Simulation summary

r2SCAN+U and HSE06 predicts that Mn2BaSi2O7 (No. 15) has a static dielectric constant of 10.